reaction RuCp2(g) + 9 O2(g) → Ru(s) + 8 CO2(g) + 2 CO(g) + 5 H2(g) by rev-vdW-DF2 (remark: this method missed its lab check, putting depositions too far uphill) => E<sub>elec</sub>(products) − E<sub>elec</sub>(reactants) -34.25 eV, free energy change of the reaction at 200 °C, 1 bar of each gas -37.91 eV, free energy change of the reaction at 300 °C, 1 bar of each gas -38.53 eV, free energy change of the reaction at 400 °C, 1 bar of each gas -39.16 eV
reaction MoO2Br2(g) + 4 BH3(g) → Mo(s) + 2 BH2Br(g) + 2 BH2OH(g) + H2(g) by rev-vdW-DF2 (remark: this method missed its lab check, putting depositions too far uphill) => E<sub>elec</sub>(products) − E<sub>elec</sub>(reactants) -3.95 eV, free energy change of the reaction at 200 °C, 1 bar of each gas -3.70 eV, free energy change of the reaction at 300 °C, 1 bar of each gas -3.70 eV, free energy change of the reaction at 400 °C, 1 bar of each gas -3.69 eV
reaction 1/2 [RhCl(CO)2]2(g) + 1/10 Si2H6(g) → Rh(s) + 1/5 SiCl2(g) + 2 CO(g) + 3/5 HCl(g) by r²SCAN+rVV10//rev-vdW-DF2 (remark: this method missed its lab check, putting depositions too far uphill) => E<sub>elec</sub>(products) − E<sub>elec</sub>(reactants) 1.75 eV, free energy change of the reaction at 200 °C, 1 bar of each gas 0.16 eV, free energy change of the reaction at 300 °C, 1 bar of each gas -0.15 eV, free energy change of the reaction at 400 °C, 1 bar of each gas -0.45 eV
reaction Ir(acac)(CO)2(g) + 19/2 O3(g) → Ir(s) + 3 CO2(g) + 4 CO(g) + 19/2 O2(g) + 7/2 H2O(g), acac: acetylacetonate by r²SCAN+rVV10//rev-vdW-DF2 (remark: this method missed its lab check, putting depositions too far uphill) => E<sub>elec</sub>(products) − E<sub>elec</sub>(reactants) -32.49 eV, free energy change of the reaction at 200 °C, 1 bar of each gas -39.29 eV, free energy change of the reaction at 300 °C, 1 bar of each gas -40.68 eV, free energy change of the reaction at 400 °C, 1 bar of each gas -42.04 eV
the reaction Cu(hfac)(vtms)(g) + 3/2 [AlCl3]2(g) + 7/2 H2(g) → CuAl2(s) + Al(hfac)Cl2(g) + vtms(g) + 7 HCl(g), hfac: hexafluoroacetylacetonate, vtms: vinyltrimethylsilane, SiC5H12 by r²SCAN+rVV10//rev-vdW-DF2 (remark: this method missed its lab check, putting depositions too far uphill) => E<sub>elec</sub>(products) − E<sub>elec</sub>(reactants) 6.86 eV, free energy change of the reaction at 200 °C, 1 bar of each gas 4.57 eV, free energy change of the reaction at 300 °C, 1 bar of each gas 4.10 eV, free energy change of the reaction at 400 °C, 1 bar of each gas 3.64 eV